With HSE06-D3(BJ)//r2SCAN+rVV10, we obtain for the etch step (*Si)3SiH + Cl2(g) → (*Si)3SiCl + HCl(g) (Cl2 replacing H) on H-terminated Si(111) with one H per top-layer Si atom (1.15 nm² cell) (remark: not checked against measurements) an E_ads before reaction (negative = bound) of -0.24 eV, a ΔE (separated reactants → separated products) of -2.80 eV, a reaction energy with products still adsorbed, relative to the separated reactants of -2.93 eV and an E_des of the gaseous product of 0.13 eV. Calculations on the etch step (*O)Si(OH)3 + HF(g) → *OH + SiF(OH)3(g) (HF breaking the last Si-O back bond; once the site has reacted with 1 H2O) on α-quartz SiO2(0001) with 9.7 geminal silanols per nm² (1.44 nm² cell) with HSE06-D3(BJ)//r2SCAN+rVV10 with a ωB97M-V cluster correction (remark: not checked against measurements) yield an adsorption energy E_ads before reaction (negative = exothermic) of -0.27 eV, a ΔE_rxn with reactants and products at infinite separation of 0.41 eV, a relative energy of the adsorbed product state (separated reactants = 0) of -0.77 eV and a desorption energy of the gas-phase product of 1.18 eV.